Simulation summary

| compound | case | method | remark | conduction band minimum below the vacuum level [eV] |
|---|---|---|---|---|
| WMoS3Se | sheet, +1.6% uniaxial strain in its plane, at right angles to a shortest lattice vector, other dimensions held | r²SCAN | doubtful | 4.4 |
| tungsten sulfoselenide | isolated sheet, uniaxial strain ε$_{xx}$ = +1.5%, x ∥ shortest lattice vector | HSE06@PBE | doubtful | 3.3 |
| Bi$_2$Te$_2$S | isolated sheet | PBE+D4 | - | 4.4 |
| indium monoselenide | isolated sheet, biaxial in-plane strain ε = -0.75% | GGA-PBEsol | - | 4.3 |